unmodified ZrO2(-111) in the monoclinic phase, ordered monolayer of the phosphonic acid C11H25O4P (R-PO(OH)2 → RPO3H* + H*, R = 11-hydroxyundecyl, H* on a surface anion), 4.51 molecules per nm², 2 per cell
functional: BEEF-vdW on rev-vdW-DF2 geometries
remark: not checked against measurements; a proton has passed between the heads, so the equation gives their average form
monolayer formation energy per molecule from the uncoated substrate and the vapor (negative values favorable): -2.56 eV

hydroxylated wurtzite ZnO(10-10) with 3.0 terminal OH, 3.0 bridging OH and 3.0 H2O per nm², O atom (in C4H10AlO; bonded to C and Al; accepting an H bond from O) of the adsorbed product of the step O-H* + AlMe2(OiPr) → O-AlMe(OiPr)* + CH4, coverage 0.75 per nm²
functional: r2SCAN ΔSCF on r2SCAN+rVV10 geometries
remark: not checked against measurements; the product may have lower forms
chemical shift ΔE_b of the O 1s photoelectron line, taking O attached to C and Al in gas-phase AlMe₂(OiPr) as zero: -0.98 eV
initial-state part of the O 1s shift (relative to O bonded to C and Al in gaseous AlMe2(OiPr)): 0.09 eV
final-state (screening) part of the O 1s shift (relative to O bonded to C and Al in gaseous AlMe2(OiPr)): -1.07 eV

the reaction SiH2I* → SiHI* + H* on Co/Si-terminated CoSi2(110)
functional: RPBE//rev-vdW-DF2
remark: not checked against measurements
reaction energy at infinite separation of the adsorbed species: 0.12 eV

GaP (F-43m), As on Ga's site at the P core of the Lomer edge dislocation, Burgers vector 1/2⟨110⟩, line along ⟨110⟩, glide plane (001), core structure: 5/7 ring, one defect per 15.4 Å of line
functional: r2SCAN
remark: the crystal between the cell's cores is strongly sheared
distance between arsenic and its closest atom in the bulk, charge +1: 2.44 Å
Löwdin charge of As in the bulk, charge state +1: 0.32 e
Hirshfeld moment on the As atom in the bulk crystal (q = +1): 0.10 μ_B

ordered Mg0.5Zn0.5O (Pmc2_1), K-on-Zn substitution, an ordered alloy, in the growth that favours it most, with chemical potentials relative to the elements of -1.68 eV for K and -2.18 eV for Zn
functional: r2SCAN with HSE06 band edges + a polaron self-interaction correction
remark: the host itself is unstable; the chemical potentials are unsure; not converged with the cell's size; not checked against measurements
formation energy (charge 0, Fermi level at VBM): 2.78 eV

Mn_4 on ML 1T-PtSe2
functional: r2SCAN+rVV10
remark: this method missed its lab check; reactions weren't searched for, so a lower one may exist
relative energy of the surface-bond-cleaving geometry versus the lowest-lying intact geometry: -6.15 eV

electron-impact ion-pair formation from gas-phase GeCl3(NiPr2) yielding GeCl3⁻ and rearranged NiPr2⁺
functional: B2GP-PLYP-D3(BJ)//ωB97X-D3(BJ)
remark: not checked against measurements
thermochemical reaction threshold ΔE(0 K): 3.92 eV

Au (Fm-3m), Ni diffusion via vacancies, on Au's site, paired with a vacancy of Au
functional: r2SCAN
remark: this method missed its lab check on differences between solutes
activation energy for diffusion including vacancy formation, thermal equilibrium vacancies: 1.09 eV
diffusion activation energy at constant vacancy concentration: 0.66 eV

CH3OH* dissociation into CH3O* + H* on the Ir(211) surface at an acac coverage of 1.6 nm⁻², 1.82 nm² cell, acac: acetylacetonate
functional: r2SCAN+rVV10//rev-vdW-DF2
remark: the same calculation in rev-vdW-DF2 missed its lab check on clean surfaces' barriers; the layer has a lower arrangement that the search missed; the barrier may be too high, as the path starts above the reactants' lowest state; the search may have missed a lower arrangement of the layer
forward barrier E_a,fwd, referenced to the adsorbed reactant: 0.99 eV
E_TS − E(separately adsorbed products): 1.55 eV

Al3Pd2 (P-3m1), free-standing 0.21 nm thick (11-20) film, 1 atomic layer, 300 K, current along [0001]
functional: r2SCAN
remark: not checked against measurements
ballistic conductance per width G/W at -0.2 eV relative to the Fermi level: 3.25 G₀/nm
ballistic conductance per width G/W at -0.1 eV relative to the Fermi level: 3.48 G₀/nm
ballistic conductance per width G/W at +0.1 eV relative to the Fermi level: 3.88 G₀/nm
ballistic conductance per width G/W at +0.2 eV relative to the Fermi level: 3.56 G₀/nm

rhombohedral AlLaO3, interstitial F (F_i) diffusion, path: the lowest for long-range travel within one plane, charge +1
functional: HSE06
remark: depends on the cell's size; not checked against measurements
migration barrier E_m: 2.37 eV

fcc Cu(111)/ZrN(001)/fcc Cu(111) junction with 4 atomic layers of rock-salt ZrN, listed from the bottom up, matched at 15:8:15 surface cells, strained by up to 1.7%, close-packed rows parallel, the two leads aligned
functional: RPBE
remark: the same calculation in r2SCAN missed its lab check; an idealized interface
Dupré work of adhesion W_A between ZrN and the Cu beneath it: 1.00 J/m2